At the r²SCAN level, B1 Pt2 Sc1 [#180] shows an ε_2 at 0.5 eV excluding the intraband (Drude) term of 31, an ε_2 at 0.75 eV excluding the intraband (Drude) term of 30, an ε_2 at 1 eV excluding the intraband (Drude) term of 39, an ε_2 at 1.25 eV excluding the intraband (Drude) term of 29, an ε_2 at 1.5 eV excluding the intraband (Drude) term of 20 and an ε_2 at 2 eV excluding the intraband (Drude) term of 22.

According to r²SCAN, Mg3Rh3Sn [R-3m] has an ε_2 at 0.5 eV excluding the intraband (Drude) term of 20, an ε_2 at 0.75 eV excluding the intraband (Drude) term of 17, an ε_2 at 1 eV excluding the intraband (Drude) term of 30, an ε_2 at 1.25 eV excluding the intraband (Drude) term of 39, an ε_2 at 1.5 eV excluding the intraband (Drude) term of 28 and an ε_2 at 2 eV excluding the intraband (Drude) term of 25.

At the r²SCAN level, TaNbP [Pnma] shows an ε_2 at 3 eV excluding the intraband (Drude) term of 16 and an ε_2 at 5 eV excluding the intraband (Drude) term of 11.

At the r²SCAN level, Mg4 Y1 Zn1 [#51] shows an ε_2 at 3 eV excluding the intraband (Drude) term of 8.1 and an ε_2 at 5 eV excluding the intraband (Drude) term of 3.1.